AlBN2 [P-62m] | DFT (LDA) | cell volume per atom 10.6 Å3/atom
Ta2O5 [Cmmm], +1% biaxial strain in the (100) plane | r2SCAN+rVV10 | hole effective mass (harmonic mean over directions) 2.155 m0 | E_strained − E_unstrained 4.127 meV atom⁻¹ | average in-plane stress (σxx + σyy)/2 (tensile > 0) 5.011 GPa
Zr2TiSnS8 [C2/m], C2/m-ordered, unlike-pair fraction 33% | PET-OMat-S+D3(BJ) (machine-learned potential) | E_f -1.28 eV per atom
HfNbN2 [P-6m2], -1% [11-20] uniaxial strain | DFT (PBEsol) | cell length c 5.513 Å | density ρ 11.46 g/cm3 | mean NN distance 2.204 Å | shortest bond length from Nb to its first coordination sphere 2.192 Å | d_max from Nb to its first coordination shell 2.203 Å | mean lateral strain ε_lat 0.242 %
Cs2ZrBr3I3 [R3m] | DFT (r2SCAN) | cell volume per atom 42.0 Å3/atom
GaLuO3 [R3] | DFT (PBEsol) | bulk elastic modulus 149 GPa
FePdNi2 [P4/mmm] | PET-OMat-S (machine-learned potential) | C44 118.1 GPa | Poisson's ratio from the Hill-averaged bulk and shear moduli 0.286 | longitudinal wave velocity of the polycrystalline aggregate 5.437 km s⁻¹ | transverse sound velocity vt of the polycrystalline aggregate 2.978 km s⁻¹ | elastic-constant Debye temperature TD 428.3 K
Hf3SiO8 [C2/m] | DFT (PBEsol) | Hf-site bond length averaged over the 6 nearest neighbours 2.082 Å
Na2TaNbO6 [Pmm2], external pressure of 6 GPa | DFT (r2SCAN) | cell volume per atom 12.0 Å3/atom
Sn3CdO4 [C2/m], (001)-plane biaxial strain: +2.4% | DFT (LDA) | calculated Eg 0.72 eV
Na2HgF4 [I4/mmm], external pressure of 2 GPa | PBE+D4 | effective mass of electrons 0.64 m0
BaCaSn2O6 [P4/mmm] | MACE-MPA-0 (machine-learned potential) | G_Hill 80.13 GPa | modulus of elasticity (Hill average) 202.3 GPa | C11 262.8 GPa | C12 87.45 GPa | C13 77.54 GPa | C33 266.6 GPa